hydroxylated monoclinic HfO2 (-111) facet with 2.3 terminal OH and 2.3 μ-OH groups per nm², surface O atom (bonded to 3 Hf, and to Si of the adsorbate; 1.4 Å below the adsorbate-free surface's top heavy atom) beside intact adsorbed SiH2(NMe2)2, coverage 0.76 per nm² / PBEsol ΔSCF on r2SCAN+rVV10 geometries (remark: its lab check passed, but had no case like this; a bond of the surface opens) / E_B(O 1s) (adsorbate-free surface E_vac = 0, calibrated to one experimental line) 536.09 eV / XPS chemical shift of O 1s from the substrate component 0.74 eV
a-Al2O3 functionalized with OH at 7.2 groups/nm², surface O atom (bonded to H and 2 Al, and to Zr of the adsorbate; donating an H bond to O; 1.2 Å below the adsorbate-free surface's top heavy atom) beside intact adsorbed Zr(NMe2)4, coverage 0.45 per nm² / PBEsol ΔSCF on r2SCAN+rVV10 geometries (remark: its lab check passed, but had no case like this; one small patch, and a learned potential made the glass; the surface is metastable, as it has a lower form; at best metastable, as a reacted form is lower) / E_B(O 1s) (adsorbate-free surface E_vac = 0, calibrated to one experimental line) 537.15 eV / XPS chemical shift of O 1s from the substrate component 1.11 eV
OH-terminated α-cristobalite SiO2(101) bearing 4.9 single Si–OH groups per square nanometer, surface O atom (bonded to H and Si, and to Sn of the adsorbate; donating an H bond to O; level with the adsorbate-free surface's top heavy atom) beside intact adsorbed SnCl2, coverage 0.61 per nm² / r2SCAN ΔSCF on r2SCAN+rVV10 geometries (remark: its lab check passed, but had no case like this) / E_B(O 1s) (adsorbate-free surface E_vac = 0, calibrated to one experimental line) 539.25 eV / XPS chemical shift of O 1s from the substrate component 1.27 eV / O 1s XPS shift due to initial-state effects, measured from the substrate's own peak 1.32 eV / ΔBE_final(O 1s) vs. substrate peak -0.05 eV
hydroxylated wurtzite ZnO(0001), with 5.6 bridging OH per nm², surface O atom (bonded to H and Zn; accepting an H bond from N; 0.7 Å above the adsorbate-free surface's top heavy atom) beside the adsorbed product of the step OH* + N2H4 → NHNH2* + H2O, coverage 0.92 per nm² / HSE06 ΔSCF on r2SCAN+rVV10 geometries (remark: the slab has an unscreened polarization field; the slab's own field lowers the top's lines by roughly 0.2 eV against the substrate's; the product may have lower forms) / E_B(O 1s) (adsorbate-free surface E_vac = 0, calibrated to one experimental line) 533.79 eV / XPS chemical shift of O 1s from the substrate component 0.67 eV